Computed values

rev-vdW-DF2//r²SCAN+rVV10 run on a-SiO2 slab with 4.1 surface OH per nm², reaction C6H4N3* + H* → benzotriazole at a full inhibitor layer of benzotriazole (bound by benzotriazole + OH* → C6H4N3* + H2O; 2.1 per nm²), surface cell area 1.45 nm² (remark: r2SCAN+rVV10 missed its lab check on layers' densities and losses; one patch of a glass that a learned potential made; the saddle covers only part of the step; the slab has a lower form) finished: activation energy = 1.76 eV